Computed values

With PET-OMat-S (machine-learned potential), we obtain for trigonal Mg2ZnSTe2 (P3m1) a lowest zone-centre optic mode frequency (negative when imaginary) of 32.83 1/cm.
Calculations on rhombohedral TiMo2Ni9 (R3m) (+0.5% uniaxial strain along [0001]) with PBEsol yield a cell parameter a of 5.009 Å, a lattice constant c of 18.97 Å, a density ρ of 9.281 g/cm^3, a ⟨d_NN⟩ of 2.485 Å, a minimum distance from Ni to its nearest neighbors of 2.453 Å and a d_max from Ni to its first coordination shell of 2.644 Å.
Calculations on SbNbS4 (I-4) with PBE+D3(BJ) yield a mean atomic volume of 27 Å³/atom.
With r2SCAN, we obtain for monoclinic Ni2Cu3 (C2/m) (+2.4% biaxial strain in the (001) plane, other dimensions held) (remark: doubtful) a DOS within ~0.2 eV of E_F of 0.753 states/eV per atom.
Calculations on Ag2Cu7Sn2In (P3m1) with PBE yield a DOS within ~0.4 eV of E_F of 0.248 states/eV per atom.
With r2SCAN, we obtain for cubic perovskite SrTiO3 (at 8 GPa) a lowest zone-centre optic mode frequency (negative when imaginary) of 134.5 1/cm.
Calculations on rhombohedral RuNiAl4 (R-3m) with PBEsol yield a DOS within ~0.2 eV of E_F of 0.550 states/eV per atom.
With PBEsol, we obtain for rhombohedral In2Ga5P7 (R3m) an enthalpy of formation of -0.3 eV atom⁻¹.
With optB88-vdW, we obtain for orthorhombic BiSbO2Te2 (Cmmm) (at 1.5 GPa) a DOS within ~0.2 eV of E_F of 0.364 states/eV per atom.
With PBEsol, we obtain for cubic CdSc2O4 (Fd-3m) a lowest zone-centre optic mode frequency (negative when imaginary) of 123.1 1/cm, a ⟨ε_∞⟩ of 4.632, a long-wavelength refractive index n_∞ averaged over polarisation directions of 2.152 and a birefringence (n_e − n_o) of 0.000.
Calculations on Mn2SnS4 (Cmmm) (+1.2% biaxial strain in the (001) plane) with WC (remark: doubtful) yield a DOS within ~0.2 eV of E_F of 0.069 states/eV per atom.
Calculations on monoclinic HfPtS4 (P2/m) (+1.5% uniaxial strain along [100]) with PET-MAD-S 1.6+D3(BJ) (machine-learned potential) yield a strain energy E_s of 0.431 meV per atom and a uniaxial stress (tension positive) of 0.434 GPa.
Calculations on orthorhombic CGeSi4 (Imm2) (+3% uniaxial strain along [100], other dimensions held) with PBEsol (remark: doubtful) yield a strain energy E_s of 8.474 meV per atom.
With r2SCAN, we obtain for tetragonal RuNiCu3 (I4mm) (-0.8% biaxial strain in the (110) plane) a cell parameter a of 2.529 Å, a lattice constant c of 18.30 Å, a density ρ of 9.944 g/cm^3, a ⟨d_NN⟩ of 2.487 Å, a minimum distance from Ni to its nearest neighbors of 2.455 Å and a d_max from Ni to its first coordination shell of 2.529 Å.
Calculations on cubic Ru2FeTa (Fm-3m) with revPBE (remark: doubtful: it includes the strain energy of another functional's geometry) yield an enthalpy of formation of -0.2 eV atom⁻¹.
With PBEsol, we obtain for tetragonal CsNaTa2O6 (P4/mmm) a computed minimum direct energy gap of 2.211 eV.
With PBE, we obtain for rhombohedral SnSi4 (R-3m) (+1.2% biaxial strain in the (10-10) plane) a mean atomic volume of 24 Å³/atom.
Calculations on AlN (F-43m) (-1% uniaxial strain along [001]) with MEAM (force field) yield a strain energy E_s of 0.339 meV per atom and a uniaxial stress (tension positive) of -1.017 GPa.
With PET-OMat-S (machine-learned potential), we obtain for YSc2In2N5 (R3m) (+2.4% biaxial strain in the (0001) plane) a mean atomic volume of 13 Å³/atom.
Calculations on orthorhombic Pb3HfTi2O9 (Cmmm) with r2SCAN (remark: doubtful) yield a hole effective mass (harmonic mean over directions) of 0.503 m0.
With PBE, we obtain for monoclinic SnGeSi6 (Cm) (-0.8% biaxial strain in the (010) plane) a strain energy E_s of 1.616 meV per atom and an average in-plane normal stress (+ tensile, − compressive) of -1.399 GPa.
Calculations on trigonal LiAu2 (P-3m1) (+3.6% biaxial strain in the (0001) plane, other dimensions held) with PBEsol yield a DOS within ~0.2 eV of E_F of 0.261 states/eV per atom, a mean carrier speed at the Fermi energy of 11.53 10⁵ m/s and an average in-plane normal stress (+ tensile, − compressive) of 8.831 GPa.
Calculations on HfMo2SnO8 (P-4m2) with PBE yield a DOS within ~0.4 eV of E_F of 0.085 states/eV per atom and a spin polarization ratio near the Fermi energy of 12.39 %.
Calculations on FeCoNi2 (Pmma) (on the lattice of FePtNi2) with AM05 yield a DOS within ~0.2 eV of E_F of 0.884 states/eV per atom, a spin polarization ratio near the Fermi energy of -64.58 % and a largest atomic spin magnetic moment of 2.842 μ_B.